Simulation summary

With linear response in PBEsol, we obtain for PaTcGe (Pnma) an electron-phonon mass enhancement parameter λ of 0.41.